Calculated properties

Task: estimate the r²SCAN+rVV10 result for the reaction Hf-N + NH3 → Hf-NH2 + H-N of one molecule with one Hf-N bond in amorphous Hf2Si2O5N2 (at one 2.33 Å bond picked as typical, with the attacked Hf bonded to 6 O and 1 N, and the leaving N to 1 Si and 3 Hf at angles of 90°, 101° and 114° to the bond, with the molecule beside it, before it reacts) (remark: a learned potential made the glass; other bonds change too).
Answer: d(Hf–N) between the attacked and leaving atoms 3.41 Å, distance of the molecule's nitrogen atom from the attacked hafnium atom 4.10 Å, separation between the incoming molecule's N and the transferred H 1.02 Å and distance between the leaving N and the transferred H 4.66 Å